compound	space group	method	result
Rh3Sb	Pm-3m	r²SCAN	shortest Rh–Rh bond length 2.78 Å; distance between the nearest rhodium and antimony atoms 2.78 Å
Ra3P4	Fdd2	r2SCAN+rVV10	shortest P–P bond length 2.25 Å; distance between the nearest radium and phosphorus atoms 3.22 Å
KNa3In9	Cmce	r²SCAN	shortest In–In bond length 2.91 Å; distance between the nearest sodium and indium atoms 3.10 Å; distance between the nearest potassium and indium atoms 3.55 Å
Sn2TaNbSe4	P-6m2	r²SCAN	distance between the nearest niobium and selenium atoms 2.59 Å; distance between the nearest tantalum and selenium atoms 2.59 Å; distance between the nearest tin and selenium atoms 2.91 Å
Zn₂CaSrSi₂	P-3m1	r²SCAN	distance between the nearest zinc and silicon atoms 2.45 Å; distance between the nearest calcium and zinc atoms 3.17 Å; distance between the nearest strontium and silicon atoms 3.33 Å
CoMnNb	Imma	r²SCAN	shortest Mn–Mn bond length 2.39 Å; distance between the nearest manganese and cobalt atoms 2.42 Å; distance between the nearest niobium and cobalt atoms 2.81 Å
SrTa2S6	C2/m	r2SCAN+rVV10	distance between the nearest tantalum and sulfur atoms 2.26 Å; distance between the nearest strontium and sulfur atoms 2.93 Å
MoTl₂RbCl₈	P2/m	r2SCAN+U+rVV10	distance between the nearest molybdenum and chlorine atoms 2.42 Å; distance between the nearest thallium and chlorine atoms 2.82 Å; distance between the nearest rubidium and chlorine atoms 3.24 Å
RhCuLiF₆	C2/c	r²SCAN	distance between the nearest lithium and fluorine atoms 1.92 Å; distance between the nearest copper and fluorine atoms 1.93 Å; distance between the nearest rhodium and fluorine atoms 1.96 Å
Ni₁₂Sc₂Ge₇	P-6	r²SCAN	distance between the nearest nickel and germanium atoms 2.27 Å; distance between the nearest scandium and germanium atoms 2.86 Å
PdZnTlF₆	Imma	r²SCAN	distance between the nearest zinc and fluorine atoms 1.94 Å; distance between the nearest palladium and fluorine atoms 1.96 Å; distance between the nearest thallium and fluorine atoms 2.76 Å
UEuRa₂O₆	P2₁/c	r²SCAN	distance between the nearest uranium and oxygen atoms 2.13 Å; distance between the nearest europium and oxygen atoms 2.36 Å; distance between the nearest radium and oxygen atoms 2.81 Å
La₄CaN₄	I4/m	r²SCAN	distance between the nearest lanthanum and nitrogen atoms 2.42 Å; distance between the nearest calcium and nitrogen atoms 2.59 Å
RhAg₂SrF₈	P2/m	r²SCAN	distance between the nearest rhodium and fluorine atoms 1.95 Å; distance between the nearest silver and fluorine atoms 2.31 Å; distance between the nearest strontium and fluorine atoms 2.44 Å
Ba3Zn2In4	C2/m	r²SCAN	distance between the nearest zinc and indium atoms 2.90 Å; distance between the nearest barium and indium atoms 3.41 Å
Al₅Sc₄Y	P4/mmm	r²SCAN	distance between the nearest scandium and aluminum atoms 2.91 Å; distance between the nearest yttrium and aluminum atoms 3.11 Å